Relaxed structures from a DFT study of B on Al's site next to a vacancy of N in AlN (P63mc)

They can include metastable forms, forms that only their symmetry keeps from distorting, and reference structures, such as a clean host or a free molecule. Many lattices were held, and may come from another functional. Learned potentials proposed many of the starting structures, and made any amorphous part.

A supercell with the defect (79 Al, 1 B and 79 N atoms, net moment 1 μB), relaxed in HSE06:
159
Lattice="-12.4285 0 0 6.2142 -5.3817 9.9579 -1.5536 13.4542 0" pbc="T T T"
Al -12.389 1.709 0.018
Al -9.294 1.779 0.021
Al -6.195 1.805 0.009
Al -10.875 4.479 0.004
Al -7.77 4.487 0.003
Al -4.651 4.476 0.004
Al -1.535 4.46 0.001
Al -9.342 7.2 0
Al -6.224 7.171 0
Al -3.113 7.157 0.004
Al -10.937 9.942 0.021
Al -7.791 9.875 0.006
Al -9.334 12.592 0.024
Al -6.232 12.56 0.005
B -12.197 12.702 0.155
N -10.79 -0.847 1.748
N -7.735 -0.881 1.917
N -4.646 -0.896 1.907
N -1.523 -0.911 1.851
N -9.29 1.813 1.913
N -6.195 1.804 1.91
N -3.091 1.788 1.898
N 0.016 1.785 1.908
N -10.873 4.49 1.904
N -7.761 4.493 1.903
N -4.652 4.488 1.905
N -1.548 4.483 1.902
N -9.327 7.186 1.901
N -6.216 7.175 1.901
N -3.107 7.179 1.905
N -0.008 7.189 1.897
N -10.877 9.885 1.911
N -7.767 9.869 1.907
N -4.666 9.862 1.895
N -1.554 9.899 1.85
Al -1.493 11.695 2.402
Al -10.841 0.908 2.468
Al -7.746 0.909 2.506
Al -4.646 0.898 2.496
Al -1.539 0.884 2.473
Al -9.314 3.602 2.495
Al -6.206 3.598 2.499
Al -3.102 3.586 2.493
Al 0.004 3.584 2.488
Al -10.883 6.288 2.485
Al -7.772 6.287 2.489
Al -4.663 6.284 2.498
Al -1.557 6.281 2.491
Al -9.324 8.98 2.493
Al -6.215 8.967 2.496
Al -3.103 8.983 2.475
Al -0.008 8.987 2.471
Al -10.849 11.686 2.471
Al -7.749 11.66 2.503
Al -4.639 11.655 2.474
N 0.03 -1.776 4.332
N -9.316 -1.784 4.377
N -6.202 -1.801 4.406
N -3.094 -1.799 4.384
N -7.756 0.901 4.404
N -4.655 0.897 4.397
N -1.553 0.892 4.378
N 1.561 0.893 4.373
N -9.325 3.591 4.394
N -6.211 3.596 4.403
N -3.114 3.592 4.399
N -0.006 3.586 4.389
N -7.78 6.279 4.389
N -4.673 6.287 4.402
N -1.566 6.283 4.395
N 1.542 6.282 4.388
N -9.317 8.974 4.398
N -6.213 8.96 4.4
N -3.103 8.977 4.385
N -0.004 8.977 4.375
Al -7.758 -0.898 4.982
Al -4.648 -0.899 4.983
Al -1.536 -0.902 4.96
Al 1.565 -0.893 4.978
Al -9.318 1.793 4.976
Al -6.206 1.799 4.989
Al -3.103 1.795 4.982
Al 0.003 1.788 4.967
Al -7.774 4.488 4.98
Al -4.663 4.5 5.001
Al -1.559 4.487 4.982
Al 1.545 4.486 4.977
Al -9.331 7.175 4.977
Al -6.235 7.167 5.002
Al -3.12 7.181 4.991
Al -0.012 7.182 4.975
Al -7.757 9.857 5
Al -4.664 9.859 4.989
Al -1.55 9.883 4.958
Al 1.552 9.871 4.968
N -6.193 -3.612 6.912
N -3.124 -3.609 6.902
N -0.001 -3.581 6.865
N 3.11 -3.591 6.875
N -7.757 -0.909 6.886
N -4.655 -0.9 6.886
N -1.551 -0.905 6.869
N 1.558 -0.903 6.877
N -6.213 1.798 6.89
N -3.112 1.803 6.886
N -0.004 1.786 6.872
N 3.103 1.783 6.876
N -7.785 4.468 6.88
N -4.674 4.516 6.913
N -1.567 4.488 6.884
N 1.537 4.478 6.875
N -6.276 7.143 6.913
N -9.348 7.17 6.879
N -3.143 7.176 6.904
N -0.021 7.178 6.876
Al -6.202 -1.812 7.479
Al -3.106 -1.805 7.471
Al 0.003 -1.793 7.471
Al 3.113 -1.8 7.471
Al -7.768 0.891 7.469
Al -4.662 0.897 7.474
Al -1.56 0.895 7.465
Al 1.549 0.892 7.469
Al -6.224 3.596 7.47
Al -3.124 3.603 7.481
Al -0.017 3.583 7.466
Al 3.086 3.577 7.469
Al -7.831 6.244 7.523
Al -4.717 6.313 7.536
Al -1.577 6.283 7.473
Al 1.527 6.27 7.47
Al -6.212 8.911 7.536
Al -3.104 8.975 7.477
Al -0.002 8.972 7.463
Al 3.108 8.96 7.465
N -1.526 -4.466 9.376
N 1.562 -4.484 9.366
N 4.692 -4.541 9.361
N -6.191 -1.85 9.381
N -3.109 -1.806 9.373
N 0.003 -1.787 9.371
N 3.12 -1.813 9.372
N -4.677 0.905 9.375
N -1.574 0.904 9.368
N 1.545 0.885 9.37
N 4.662 0.882 9.37
N -6.255 3.638 9.367
N -3.158 3.634 9.383
N -0.031 3.582 9.367
N 3.07 3.554 9.365
N -1.587 6.288 9.375
N 1.509 6.266 9.366
N -4.594 -4.653 9.472
N -4.789 6.423 9.473
Al 4.594 4.552 9.894
Al 3.142 7.088 9.895
Al 3.132 -3.616 9.955
Al -6.233 1.818 9.954
Al 1.529 4.472 9.951
